Calculated properties

| Compound | Case | Functional | Remark | Result |
|---|---|---|---|---|
| bilayer of GaSe-type Ga2SSe (S-Ga-Ga-Se from the bottom) on SnS2 with its upper layer shifted 7/12 of the cell's long diagonal from AbC CbbC stacking | sites lettered from the bottom, anions in capitals, strained to a common lattice, AbC AccA is at 1/3 | r2SCAN+rVV10 | not checked against measurements | energy relative to AbC AccA stacking 10.58 meV per unit cell; distance from the top atomic plane of the lower layer to the bottom atomic plane of the upper layer 3.191 angstrom; ΔV (top vacuum − bottom vacuum) 226.4 mV |
| bilayer of GaSe-type Ga2SSe (S-Ga-Ga-Se from the bottom) on PtSe2 in AbC BaaB stacking | sites lettered from the bottom, anions in capitals, strained to a common lattice | r2SCAN+rVV10 | not checked against measurements | energy relative to AbC AccA stacking -3.86 meV per unit cell; distance from the top atomic plane of the lower layer to the bottom atomic plane of the upper layer 3.131 angstrom; ΔV (top vacuum − bottom vacuum) 281.8 mV; interlayer C-mode frequency (rigid-layer approximation) 15.1 cm^-1; rigid-layer compressional mode frequency 25.7 cm^-1; electron transfer from the bottom layer to the top layer -1.56 ×10¹² cm⁻² |
| antiparallel bilayer of GaSe-type AlSe on HfSe2 in AbC CbbC stacking | sites lettered from the bottom, anions in capitals, strained to a common lattice | LDA | not checked against measurements | energy relative to AbC AccA stacking 65.69 meV per unit cell; distance from the top atomic plane of the lower layer to the bottom atomic plane of the upper layer 3.646 angstrom; ΔV (top vacuum − bottom vacuum) 191.0 mV |